DFT (PBE) gives the (100) surface plane of iridium oxide IrO2 [P42/mnm] (4.5-Å-thick slab) a surface energy γ of 1.76 J/m2.
revPBE predicts that the (001) surface plane of niobium iridium silicide NbIrSi [Pnma] (14.5-Å-thick slab) (remark: doubtful: it includes the strain energy of another functional's geometry) has a surface energy γ of 2.81 J/m2.
DFT (PBE) gives the (0001) surface of ilmenite NiTiO3 [R-3] (13.8 Å film) a surface energy γ of 1.39 J/m2.
DFT (PBEsol) predicts that the (110) surface plane of beta-Co (8.6-Å-thick slab) has a surface energy γ of 2.86 J/m2. Experimentally, Co (Fm-3m) has a mean surface energy of 2.282 J/m² (high temperature, near melting point).
DFT (PBEsol) gives the (010) surface of Ta3CN2 [Amm2] (13.7 Å film) a surface energy γ of 3.48 J/m2.
DFT-LDA gives the (10-10) surface of SnSi5C6 [P31m] (9.5 Å film) a surface energy γ of 2.83 J/m2.
DFT (PBEsol) gives the (010) surface of Ta2S5 [Pmmn] (15.0 Å film) a surface energy γ of 0.58 J/m2.
PET-OMAD-S (machine-learned potential) predicts that the (11-20) surface plane of β-KBiS2 (6.2-Å-thick slab) has a surface energy γ of 0.59 J/m2.